DFT results

DFT-HSE06 predicts that the (110) surface plane of IrRhZnSn intermetallic [F-43m] (film thickness 8.8 Å) has a density of states N(E) averaged over approximately EF ± 0.2 eV of 0.412 states/eV per atom.
SOGGA predicts that a (110) slab of Hf5RuRh4 intermetallic (around 9 angstroms thick, outermost rhodium swapped out for nickel) has a density of states N(E) averaged over approximately EF ± 0.2 eV of 0.891 states/eV per atom.
r2SCAN+D4 gives InAlS2 [I4/mcm] a density of states N(E) averaged over approximately EF ± 0.2 eV of 0.029 states/eV per atom.
optB88-vdW predicts that the (101) surface plane of La5Ga4Al intermetallic [P4/mmm] (film thickness 14.6 Å) has a density of states N(E) averaged over approximately EF ± 0.2 eV of 0.708 states/eV per atom.
HSE12s predicts that TiIrPdCu intermetallic [F-43m] has a density of states N(E) averaged over approximately EF ± 0.2 eV of 0.234 states/eV per atom and an average band velocity magnitude at EF of 4.905 10⁵ m/s.
DFT-r2SCAN gives the (001) surface of MgSc6Ir5 [Immm] (20.6 Å film) a density of states N(E) averaged over approximately EF ± 0.2 eV of 0.521 states/eV per atom.
DFT-PBEsol gives the (110) surface plane of RuRhZnSn intermetallic [F-43m] (film thickness 6.5 Å) a density of states N(E) averaged over approximately EF ± 0.2 eV of 0.745 states/eV per atom.
vdW-DF-cx predicts that the (001) surface of MgSc3In [Cmcm] (7.0 Å film) has a density of states N(E) averaged over approximately EF ± 0.2 eV of 1.323 states/eV per atom.